{"compound": "free-standing (100) slab of tetragonal (P42/nmc) HfO₂ with 8 cation layers", "system": "indexed with a = 3.6 Å, b = 3.6 Å, c = 5.2 Å, 3 × (O → 2 F) per 37 Å² surface cell on each side", "method": "r²SCAN+rVV10", "remark": "not checked against measurements; it may have no barrier to the lower form; only metastable; the k-mesh can miss a band edge", "electron affinity (from the bulk band edge, face with the higher vacuum level) [eV]": 5.00, "electron affinity (from the bulk band edge, face with the lower vacuum level) [eV]": 4.83}
{"compound": "a free-standing (011) film of 8 cation layers cut from polar orthorhombic (Pca21) Hf0.5Zr0.5O2", "system": "polar axis c, Hf and Zr in alternate planes, with 1 × (3 O replaced by 2 N) on each face per 37 Å² cell", "method": "HSE06 on r²SCAN+rVV10 geometries", "remark": "not checked against measurements; the k-mesh can miss a band edge", "electron affinity (from the bulk band edge, polarization's positive face) [eV]": 1.38, "electron affinity (from the bulk band edge, polarization's negative face) [eV]": 2.01}
{"compound": "free-standing (001) slab of tetragonal (P42/nmc) ZrO₂ with 6 cation layers", "system": "hkl in the 3.6 × 3.6 × 5.2 Å cell setting, 2×1 surface supercell, pristine surfaces", "method": "one-shot HSE06 on r²SCAN+rVV10 orbitals and geometries", "remark": "not checked against measurements; the k-mesh can miss a band edge", "electron affinity (from the bulk band edge, mean of both faces) [eV]": 3.03}